Calculated properties

Crystal, Space group, Case, Method, Result
BrH2ISr2, P4mm, "Cl-for-I substitution, 1 of 8 replaced", HISS, theoretical largest gap near EF 5.131 eV; theoretical energy separation between the highest filled and lowest empty states 5.131 eV
TaIr2, Pnma, "Nb substituting for Ta, 1 in 8", HSE06, D(E) averaged from about 0.4 eV below to about 0.4 eV above EF 0.345 states/eV per atom